{"formula": "tetragonal CsLi₂BaBr₅", "sg": "P4/mmm", "xc": "r2SCAN + spin-orbit coupling", "r2SCAN-calculated gap including spin-orbit effects [eV]": 4.77}
{"formula": "orthorhombic CH₂ClI", "sg": "Pna2₁", "xc": "r2SCAN + spin-orbit coupling", "r2SCAN-calculated gap including spin-orbit effects [eV]": 3.59}
{"formula": "tetragonal Ba₇SnBi₂O₂", "sg": "I4/mmm", "xc": "r2SCAN + spin-orbit coupling", "r2SCAN-calculated gap including spin-orbit effects [eV]": 0.00}
{"formula": "monoclinic Ca₃AlN₃", "sg": "P2₁/c", "xc": "r2SCAN + spin-orbit coupling", "r2SCAN-calculated gap including spin-orbit effects [eV]": 3.10}
{"formula": "TlPt2Se3", "sg": "P-3m1", "xc": "r2SCAN + spin-orbit coupling", "r2SCAN-calculated gap including spin-orbit effects [eV]": 0.67}
{"formula": "monoclinic NaBi(SO₄)₂", "sg": "P2₁/m", "xc": "r2SCAN + spin-orbit coupling", "r2SCAN-calculated gap including spin-orbit effects [eV]": 3.88}
{"formula": "orthorhombic Cs₂CdI₃Cl", "sg": "Immm", "xc": "r2SCAN + spin-orbit coupling", "r2SCAN-calculated gap including spin-orbit effects [eV]": 2.20}
{"formula": "monoclinic CaScH₅", "sg": "C2/c", "xc": "r2SCAN + spin-orbit coupling", "r2SCAN-calculated gap including spin-orbit effects [eV]": 1.46}
{"formula": "K8Sb2Po", "sg": "Immm", "xc": "r2SCAN + spin-orbit coupling", "r2SCAN-calculated gap including spin-orbit effects [eV]": 0.81}
{"formula": "triclinic C₈H₉BrOS", "sg": "P1̄", "xc": "r2SCAN + spin-orbit coupling", "r2SCAN-calculated gap including spin-orbit effects [eV]": 3.30}
{"formula": "orthorhombic TaO₂Cl", "sg": "Cmcm", "xc": "r2SCAN + spin-orbit coupling", "r2SCAN-calculated gap including spin-orbit effects [eV]": 2.68}
{"formula": "Sb2AsP", "sg": "Cm", "xc": "r2SCAN + spin-orbit coupling", "r2SCAN-calculated gap including spin-orbit effects [eV]": 0.18}
{"formula": "tetragonal ordered AgI₀.₇₅Br₀.₂₅", "sg": "I4̄2m", "xc": "r2SCAN + spin-orbit coupling", "r2SCAN-calculated gap including spin-orbit effects [eV]": 1.54}
{"formula": "monoclinic Cs₂SiB₄O₉", "sg": "C2", "xc": "r2SCAN + spin-orbit coupling", "r2SCAN-calculated gap including spin-orbit effects [eV]": 5.36}
{"formula": "Na3LiWO5", "sg": "P-1", "xc": "r2SCAN + spin-orbit coupling", "r2SCAN-calculated gap including spin-orbit effects [eV]": 3.85}
{"formula": "monoclinic RhSi₃P₃", "sg": "P2₁", "xc": "r2SCAN + spin-orbit coupling", "r2SCAN-calculated gap including spin-orbit effects [eV]": 1.41}
{"formula": "monoclinic SrPdP₆", "sg": "C2/m", "xc": "r2SCAN + spin-orbit coupling", "r2SCAN-calculated gap including spin-orbit effects [eV]": 0.26}
{"formula": "orthorhombic Ag₂Se", "sg": "Pnma", "xc": "r2SCAN + spin-orbit coupling", "r2SCAN-calculated gap including spin-orbit effects [eV]": 0.08, "observed": "Ag2Se (P212121): band gap = 0.07 eV (approximate)"}
{"formula": "triclinic C₁₁H₁₃N₃O₉Zn", "sg": "P1̄", "xc": "r2SCAN + spin-orbit coupling", "r2SCAN-calculated gap including spin-orbit effects [eV]": 3.68}
{"formula": "AgIO2F2", "sg": "Cmcm", "xc": "r2SCAN + spin-orbit coupling", "r2SCAN-calculated gap including spin-orbit effects [eV]": 2.89}
{"formula": "monoclinic SnSb₂F₈", "sg": "C2/m", "xc": "r2SCAN + spin-orbit coupling", "r2SCAN-calculated gap including spin-orbit effects [eV]": 3.53}
{"formula": "trigonal RbSrBiBr₆", "sg": "P3̄1c", "xc": "r2SCAN + spin-orbit coupling", "r2SCAN-calculated gap including spin-orbit effects [eV]": 3.03}
{"formula": "orthorhombic Ba₂Ta₂O₇", "sg": "Imma", "xc": "r2SCAN + spin-orbit coupling", "r2SCAN-calculated gap including spin-orbit effects [eV]": 3.35}
{"formula": "Na3Sr(CO3)(PO4)", "sg": "P21", "xc": "r2SCAN + spin-orbit coupling", "r2SCAN-calculated gap including spin-orbit effects [eV]": 5.13}